| Crystal | Symmetry | Method | Result |
|---|---|---|---|
| TiCoPtGa | #216 | r2SCAN | NN Co–Ga separation 2.63 Å; NN Ti–Co separation 2.63 Å; NN Ti–Pt separation 2.63 Å |
| BaSn$_2$F$_{10}$ | #15 | r2SCAN | NN Sn–F separation 1.93 Å; NN Ba–F separation 2.70 Å |
| AgMgIn$_2$Te$_4$ | #42 | r2SCAN+rVV10 | NN Mg–Te separation 2.78 Å; NN Ag–Te separation 2.80 Å; NN In–Te separation 2.85 Å |
| Cm$_2$O$_2$(CO$_3$) | #63 | r2SCAN | NN C–O separation 1.27 Å; Cm–O nearest-neighbor distance 2.36 Å |
| HgFePuO$_6$ | #163 | r2SCAN+U | NN Pu–O separation 2.00 Å; NN Fe–O separation 2.02 Å; NN Hg–O separation 2.36 Å |
| LiNpICl$_4$ | #12 | r2SCAN+rVV10 | NN Li–Cl separation 2.44 Å; NN Np–Cl separation 2.53 Å; NN Np–I separation 3.07 Å |
| LaRh$_5$As$_2$ | #71 | r2SCAN | NN Rh–As separation 2.36 Å; NN La–As separation 3.19 Å |
| Zr$_2$FeRh | #123 | r2SCAN | NN Zr–Fe separation 2.77 Å; NN Zr–Rh separation 2.84 Å |
| SrCrIrP$_2$ | #119 | r2SCAN | NN Cr–P separation 2.35 Å; NN Ir–P separation 2.35 Å; NN Sr–P separation 3.27 Å |
| Au$_4$Si | #20 | r2SCAN | NN Au–Si separation 2.47 Å |
| RbAg$_2$ZrBr$_8$ | #2 | r2SCAN+rVV10 | NN Ag–Br separation 2.58 Å; NN Zr–Br separation 2.62 Å; NN Rb–Br separation 3.39 Å |
| Sc$_4$SiN$_2$S | #187 | r2SCAN | NN Sc–N separation 2.24 Å; NN Sc–S separation 2.60 Å; NN Sc–Si separation 2.82 Å |
| Chevrel-phase ErMo$_6$Se$_8$ | - | r2SCAN | NN Mo–Se separation 2.52 Å; NN Er–Se separation 2.77 Å |
| TiCoRuGa | #216 | r2SCAN | NN Co–Ga separation 2.56 Å; NN Ti–Co separation 2.56 Å; NN Ti–Ru separation 2.56 Å |
| CrNi$_{14}$Zn | #123 | r2SCAN | smallest nickel–nickel separation d$_{min}$ 2.45 Å; NN Cr–Ni separation 2.48 Å; NN Ni–Zn separation 2.48 Å |
| Mg$_8$Pt$_2$Ga | #12 | r2SCAN | NN Mg–Pt separation 2.66 Å; NN Mg–Ga separation 2.76 Å |
| C$_2$H$_7$O$_2$N$_3$ | #2 | r2SCAN+rVV10 | NN H–N separation 1.03 Å; NN C–H separation 1.09 Å; NN O–N separation 1.26 Å; smallest nitrogen–nitrogen separation d$_{min}$ 1.29 Å |
| TiTa$_5$C$_4$ | #12 | r2SCAN | NN Ta–C separation 2.15 Å; NN Ti–C separation 2.18 Å |
| Heusler Co$_2$FeGe | - | r2SCAN | NN Co–Fe separation 2.47 Å; NN Co–Ge separation 2.47 Å |
| SrHAsO$_4$·H$_2$O | #61 | r2SCAN | NN H–O separation 0.98 Å; NN As–O separation 1.67 Å; NN Sr–O separation 2.55 Å |
| Ba$_6$PtP$_2$ | #12 | r2SCAN+rVV10 | NN Ba–Pt separation 3.11 Å; NN Ba–P separation 3.14 Å |
| PtZr$_6$Cl$_{15}$ | #229 | r2SCAN+rVV10 | NN Zr–Cl separation 2.56 Å; NN Pt–Zr separation 2.58 Å |
| Pu$_3$B$_2$N$_4$ | #71 | r2SCAN | NN B–N separation 1.47 Å; NN Pu–N separation 2.38 Å |
| Na$_3$Ag(NO$_3$)$_4$ | #155 | r2SCAN | NN N–O separation 1.25 Å; NN Na–O separation 2.33 Å; NN Ag–O separation 2.51 Å |
| La$_2$Ni$_9$Ga | #65 | r2SCAN | smallest nickel–nickel separation d$_{min}$ 2.44 Å; NN Ni–Ga separation 2.47 Å; NN La–Ni separation 2.83 Å |
| Fe(CO$_3$)(SO$_4$) | #2 | r2SCAN+U+rVV10 | NN C–O separation 1.24 Å; NN S–O separation 1.47 Å; NN Fe–O separation 1.96 Å |
| Ba$_2$PtIn$_6$ | #164 | r2SCAN | NN Pt–In separation 2.73 Å; NN Ba–In separation 3.55 Å |
| Eu$_3$Mn$_2$AmO$_8$ | #38 | r2SCAN+U | NN Mn–O separation 1.90 Å; NN Am–O separation 2.26 Å; NN Eu–O separation 2.29 Å |
| BaAuInAl$_2$ | #107 | r2SCAN | NN Au–Al separation 2.60 Å; NN In–Al separation 2.85 Å; NN Ba–In separation 3.49 Å |
| MnSnTe2 | R-3m | r2SCAN+rVV10 | NN Mn–Te separation 2.93 Å; NN Sn–Te separation 3.15 Å |
| Y$_2$Ga$_9$Al | #123 | r2SCAN | NN Ga–Al separation 2.79 Å; smallest gallium–gallium separation d$_{min}$ 2.79 Å; NN Y–Ga separation 3.01 Å |
| CuNiP$_2$O$_7$ | #5 | r2SCAN+U | NN P–O separation 1.50 Å; NN Ni–O separation 1.98 Å; NN Cu–O separation 2.00 Å |